Simulation summary

formula  symmetry  case  functional  remark  result
a-TiO2 with an OH site density of 4.1 sites/nm²  -  reaction O-H* + TiCl4 → O-TiCl3* + HCl at a full inhibitor layer of bis(dimethylamino)dimethylsilane (bound by SiMe2(NMe2)2 + H* → SiC4H12N* + C2H7N; 2.0 per nm²), less one molecule per cell,, supercell area 1.46 nm², p_gas = 10 Pa  transition-state theory on r2SCAN+rVV10  not checked against measurements; one patch of a glass that a learned potential made; with estimated vibrations  Arrhenius activation energy at 250 °C, relative to the adsorbed state 0.63 eV; log10(A / s⁻¹) for the reaction from the adsorbed state at 250 °C 13.1; log10(k/s⁻¹) from the adsorbed state at 250 °C 7.0; log kb (base 10, backward reaction, s⁻¹) at 250 °C 7.6; Arrhenius-form activation energy for release of the gaseous product from the surface at 250 °C 0.43 eV; log10(A_des / s⁻¹) for the gaseous product at 250 °C 15.2
antimony adatom on free-standing single-layer 1T-HfSe2  -  -  HSE06  such sites, shapes and spins missed their lab check  vertical height of Sb above the outermost atomic layer of the monolayer, charge state +1 1.62 Å; Sb Bader charge, charge state +1 0.54 e; total magnetic moment (spin only) in charge state 0 1 μB; nearest-neighbor Sb–Se distance in charge state 0 2.56 Å; vertical height of Sb above the outermost atomic layer of the monolayer, charge state 0 1.77 Å; Sb Bader charge, charge state 0 0.25 e
β-Sn symmetric tilt GB (rotation axis [1-10], GB plane (221))  -  -  PBEsol  not checked against measurements; the work of separation may be too high; the boundary is a wide layer  work of separation (W_sep) 1.00 J m-2
La7Pd3  P63mc  r2SCAN structure  LAK  -  ballistic-limit conductance per cross-sectional area, current crossing the (0001) plane 0.299 ×10¹⁵ S/m²; ballistic-limit conductance per cross-sectional area, current crossing the (10-10) plane 0.210 ×10¹⁵ S/m²; ballistic-limit conductance per cross-sectional area, current crossing the (11-20) plane 0.214 ×10¹⁵ S/m²; ballistic-limit conductance per cross-sectional area, current crossing the (10-11) plane 0.271 ×10¹⁵ S/m²